First-principles data

With hybrid DFT (HSE06), we obtain for a Pb substitutional (PbSi) in c-silicon an only stable charge of 0.00 e.

Calculations on a native P interstitial (P_i) in cubic gallium phosphide (charge-state-specific ground-state geometry) with DD-r²SCAN (remark: not checked against measurements) yield a lowest principal value of the elastic dipole (positive if it expands the crystal) (charge +1, Fermi level at the valence band top) of 7.1 eV, a middle principal value of the elastic dipole (positive if it expands the crystal) (charge +1, Fermi level at the valence band top) of 10.8 eV and a highest principal value of the elastic dipole (positive if it expands the crystal) (charge +1, Fermi level at the valence band top) of 22.2 eV.

With LDA on r²SCAN+rVV10 geometries, we obtain for Zr in place of Hf at the 180° domain wall on (010) in polar orthorhombic (Pca21) Hf0.5Zr0.5O2 (with the tetragonal pattern kept and the polar layers in register, cations ordered in planes that alternate along c, at +1% biaxial strain across the polar axis, charge 0, defect at (0, 0, 0) of the non-polar parent's cell, one defect per 53 Å² of wall) (remark: not checked against measurements) a binding energy to the wall (positive if they attract) of 0.018 eV and a size of its energy difference between the two domains of 0.001 eV.

Calculations on wurtzite GaN alloyed with Gd at 16.7% of the cation sites ((0001) thin film, in-plane biaxial strain 0%, one Ga40Gd8N48 quasirandom supercell, homogeneous ferroelectric switching along the path through the planar h-BN-like configuration) with r²SCAN+rVV10 yield a spontaneous polarization (half the charge switched along c) of 120.9 μC/cm², a mean travel of the anions relative to the cations of 1.248 Å and an effective charge of an anion over its travel of -2.98 e.

With HSE06 on r²SCAN+rVV10 geometries, we obtain for a free-standing (001) film of 3 cation layers cut from monoclinic (P21/c) HfO2 (bare) (remark: not checked against measurements; it may have no barrier to the lower form; only metastable; the k-mesh can miss a band edge) an ionisation energy (face with the higher vacuum level) of 8.10 eV, an ionisation energy (face with the lower vacuum level) of 7.87 eV, an electron affinity (face with the higher vacuum level) of 3.02 eV, an electron affinity (face with the lower vacuum level) of 2.79 eV and a calculated band gap (counting any surface states) of 5.09 eV.

With DFT (r2SCAN), we obtain for Mo at the coincidence interface of Ru(0001) with Al-terminated α-Al2O3(0001) (one solute atom per 0.76 nm², matched at 3:1 surface cells, rotated by 30°, Al2O3 strained by -1.6% and -1.6%) (remark: not checked against measurements; an idealized interface, with no sites tried inside the Al2O3; the cell's two interfaces act on each other across the thin layer) a segregation energy from a substitutional site in bulk Ru (negative if bound) (most stable site) of -0.37 eV.

Calculations on a surface Al atom (bonded to F and 4 O, and to F of the adsorbate; 3.5 Å below the adsorbate-free surface's top heavy atom) beside reacted NF3 (split into NO (with O from the slab, with no bond to the surface) and 3 × F (on Al)) on amorphous Al2O3 with 7.2 F per nm² (coverage 0.90 per nm²) with PBEsol ΔSCF on r²SCAN+rVV10 geometries (remark: its lab check passed, but had no case like this; one small patch, and a learned potential made the glass; the surface is metastable, as it has a lower form; its calibration, in a metal, may not carry over; other products may be lower) yield a core-level Al 2p3/2 binding energy (from the vacuum level of the adsorbate-free surface, calibrated to one measured line) of 81.34 eV.

With r²SCAN+rVV10, we obtain for one Li atom on free-standing pristine monolayer 1H-MoS2 (remark: not checked against measurements) a barrier to pass through the sheet from where it lands of 4.26 eV.